DFT results

clean Mo(110) surface, surface Mo atom (bonded to 10 Mo, and to Cl of the adsorbate; level with the adsorbate-free surface's top heavy atom; one of 2 alike) beside reacted AlMe2Cl (split into C2H6Al (on Mo) and Cl (on Mo)), coverage 0.89 × 10¹⁴ cm⁻² by RPBE ΔSCF on r²SCAN+rVV10 geometries (remark: its lab check passed, but had no case like this; other products may be lower) -> Mo 3d5/2 core-level binding energy relative to E<sub>F</sub> (calibrated against one experimental peak) 227.72 eV, Mo 3d5/2 binding energy shift relative to the substrate peak -0.18 eV